First-principles data

ScMg3 (P4/mmm, No. 123) by r²SCAN -> ratio of absorption cross-section to particle volume for a small sphere suspended in water at wavelengths of 400 to 700 nm 19 μm²/μm³, ratio of absorption cross-section to particle volume for a small sphere suspended in water at wavelengths of 700 to 1350 nm 5.5 μm²/μm³
Sr2PdIn2Sn4 (I4/mmm) by r²SCAN -> electron occupation of the 5s subshell per tin atom 1.6, occupied Sn 5s band center relative to the Fermi level -7.14 eV, electron occupation of the 5p subshell per tin atom 2.8, occupied Sn 5p band center relative to the Fermi level -2.75 eV
Zr2Ni3Si (P63/mmc) by r²SCAN -> ratio of absorption cross-section to particle volume for a small sphere suspended in water at wavelengths of 400 to 700 nm 13 μm²/μm³, ratio of absorption cross-section to particle volume for a small sphere suspended in water at wavelengths of 700 to 1350 nm 4.5 μm²/μm³
Y2Ag3BiSe6 (C2/m, No. 12) by r²SCAN -> shear elastic modulus 17.8 GPa, Young's modulus 48.7 GPa, Poisson's ratio ν 0.37, D_calc 6.71 g/cm^3, bulk modulus −V(∂P/∂V) 59.9 GPa, universal elastic anisotropy index 1.3
Nb2SbO6 (C2/c, No. 15) by r²SCAN -> ωp 1.03 eV, vF,rms 2.08 ×10⁵ m/s, product of electrical resistivity ρ and carrier mean free path λ 103 ×10⁻¹⁶ Ω m², smallest principal plasma frequency 0.63 eV, largest principal value of ωp 1.39 eV, resistivity scaling figure of merit ρλ for the best axis 61.6 ×10⁻¹⁶ Ω m²
C6H4CrErNO6 (P212121, No. 19) by r2SCAN+rVV10 -> shear elastic modulus 21.5 GPa, Young's modulus 56.5 GPa, Poisson's ratio ν 0.31, D_calc 3.16 g/cm^3, bulk modulus −V(∂P/∂V) 48.5 GPa, universal elastic anisotropy index 1.4
double perovskite Sr2LuBiO6 by r²SCAN -> C44 77.3 GPa, C55 67.8 GPa, C66 80.2 GPa, C15 -0.4 GPa, C25 2.8 GPa, C35 -4.2 GPa
Au2(Se6)(AsF6)2 (P-1, No. 2) by r2SCAN+rVV10 -> bulk modulus divided by modulus of rigidity 2.78, longitudinal speed of sound 2.79 km s⁻¹, transverse wave speed cT 1.38 km s⁻¹, average speed of sound 1.55 km s⁻¹, ΘD 179 K, minimum lattice contribution to the thermal conductivity 0.47 W m⁻¹ K⁻¹